With r2SCAN+rVV10, we obtain for the etch step (*Ge)GeCl3 + HF(g) + H2O(g) → *GeH + GeCl3F(g) + H2O(g) (HF breaking the last Ge-Ge back bond, with H2O as the proton's relay) on H-terminated Ge(111) (one H per surface Ge atom) (A_cell = 1.25 nm²) (remark: this method missed its lab check on barriers) an activation barrier (from the adsorbed state) of 2.41 eV, a transition-state energy (relative to the separated reactants) of 1.50 eV and a reverse barrier (from the adsorbed products) of 1.51 eV.

Calculations on the reaction Zr-O + H2 → Zr-H + H-O of one molecule with one Zr-O bond in a-Zr₂Al₂O₇ (one 2.12 Å bond, chosen for its low-lying saddle point, between the attacked Zr (bonded to 6 O) and the leaving O (bonded to 2 Al and 1 Zr, at 108° and 130° to the bond)) with r2SCAN+rVV10 (remark: a learned potential made the glass) yield a theoretical gap of the cell at Γ (before the molecule comes) of 4.29 eV and a theoretical gap of the cell at Γ (with the molecule beside it, before it reacts) of 4.28 eV.

Calculations on an O atom (bonded to 3 Ga; 3.62 Å from the defect) at an O vacancy (charge +2; the missing O was bonded to 3 Ga; nearest metals Ga at 1.4 Å, Ga at 2.0 Å, Ga at 2.3 Å, Ga at 2.7 Å and Ga at 3.3 Å) in amorphous Ga₂O₃ with r²SCAN (remark: such values missed their lab check; a learned potential made the glass) yield a quadrupole coupling C_Q of ¹⁷O of 4.44 MHz and a field-gradient asymmetry η of 0.20.

With PBEsol + non-self-consistent spin-orbit coupling on rescaled r2SCAN geometries, we obtain for a free-standing 2.93 nm thick (100) film of HfN (Fm-3m) (13 atomic layers, 300 K, current along [011]) (remark: not checked against measurements) a ballistic conductance per width (Fermi level shifted by -0.2 eV) of 35.8 G₀/nm, a ballistic conductance per width (Fermi level shifted by -0.1 eV) of 37.2 G₀/nm, a ballistic conductance per width (Fermi level shifted by +0.1 eV) of 38.6 G₀/nm and a ballistic conductance per width (Fermi level shifted by +0.2 eV) of 39.7 G₀/nm.

Calculations on the etch step *Al + *OH + HF(g) + H2O(g) → *Al-F + H2O(g) + H2O(g) (HF turning OH into H2O, with H2O as the proton's relay) on α-Al₂O₃(0001) (hydroxylated, 15.3 μ-OH nm⁻²) (1.37 nm² slab cell) with RPBE//r2SCAN+rVV10 (remark: not checked against measurements) yield a co-adsorption energy of both molecules before reaction (negative if bound) of -0.72 eV and a reaction energy (from the separated reactants to the separated products, at the best site found) of -0.83 eV.

With r2SCAN+rVV10, we obtain for a ferroelectric o-phase (Pca21) Hf₀.₅Zr₀.₅O₂ (001) layer between two grounded Mo (110) contacts (8-cation-plane ordered-alloy film, bcc Mo electrodes strained to the film's in-plane lattice, abrupt monodomain model, P referenced to cubic fluorite, P pointing up (bottom to top), one O interstitial between cation planes 1 and 2 counted from the bottom, 1 per 79 Å², charge-neutral supercell, layers numbered from the interface P points away from) (remark: not checked against measurements; the defect may be spread over several sites) a density of states at the Fermi level in cation plane 7 of 0.0082 per eV per cation and a density of states at the Fermi level in cation plane 8 of 0.17 per eV per cation.

With HSE06, we obtain for the complex formed by a Zr dopant on an Al site and a B dopant on an Al site in wurtzite aluminum nitride (charge 0, spin 1/2, about C1 symmetry, nucleus: Al with 4 N at 1.85 to 1.90 Å, 3.25 Å from the atom with the most spin) a quadrupole coupling eQVzz/h of ²⁷Al of 2.07 MHz, a field-gradient asymmetry η of 0.68, a net spin on the atom (in its Voronoi cell) of 0.009 electrons, a net s spin on the atom (in its PAW sphere) of 0.003 electrons and a net p spin on the atom (in its PAW sphere) of 0.004 electrons.

Calculations on AlP (F-43m) with Cd on 6.25% of the Al sites (1.5×10²¹ cm⁻³) (periodic array of neutral dopants, at the undoped r2SCAN lattice, no spin-orbit coupling) with HSE06 on r2SCAN geometries (remark: not checked against measurements; the mass is rough, as the band is strongly mixed) yield a band velocity relative to the undoped band's (corrected for the array's band folding, at the Fermi surface) of 0.96.